Simulation summary

r2SCAN meta-GGA predicts that Sc$_{4}$NiRu$_{2}$Zn in R$\bar{3}$m, No. 166 has an abs. cross section per particle volume (small sphere in water, 400–700 nm) of 17 μm²/μm³ and an abs. cross section per particle volume (small sphere in water, 700–1350 nm) of 6.1 μm²/μm³.
r2SCAN meta-GGA gives ordered BaZnGe$_{0.5}$Si$_{0.5}$ in P4mm, No. 99 an abs. cross section per particle volume (small sphere in water, 400–700 nm) of 11 μm²/μm³ and an abs. cross section per particle volume (small sphere in water, 700–1350 nm) of 3.7 μm²/μm³.
r2SCAN meta-GGA predicts that CuIn2Ga8 in P4/mmm has an abs. cross section per particle volume (small sphere in water, 400–700 nm) of 5.1 μm²/μm³ and an abs. cross section per particle volume (small sphere in water, 700–1350 nm) of 1.1 μm²/μm³.
r2SCAN meta-GGA predicts that ErNiGe2 in Cmcm has an abs. cross section per particle volume (small sphere in water, 400–700 nm) of 15 μm²/μm³ and an abs. cross section per particle volume (small sphere in water, 700–1350 nm) of 6.8 μm²/μm³.
r2SCAN meta-GGA gives Ba3Ga2Al3 in Cmcm an abs. cross section per particle volume (small sphere in water, 400–700 nm) of 14 μm²/μm³ and an abs. cross section per particle volume (small sphere in water, 700–1350 nm) of 6.3 μm²/μm³.
r2SCAN meta-GGA predicts that Sc$_{5}$AsSe$_{5}$ in C2/m, No. 12 has an abs. cross section per particle volume (small sphere in water, 400–700 nm) of 7.0 μm²/μm³ and an abs. cross section per particle volume (small sphere in water, 700–1350 nm) of 16 μm²/μm³.
r²SCAN+rVV10 predicts that In$_{3}$Se in Imma, No. 74 has an abs. cross section per particle volume (small sphere in water, 400–700 nm) of 14 μm²/μm³ and an abs. cross section per particle volume (small sphere in water, 700–1350 nm) of 5.3 μm²/μm³.
r2SCAN meta-GGA gives Y$_{3}$ScZn$_{8}$ in R3m, No. 160 an abs. cross section per particle volume (small sphere in water, 400–700 nm) of 24 μm²/μm³ and an abs. cross section per particle volume (small sphere in water, 700–1350 nm) of 4.2 μm²/μm³.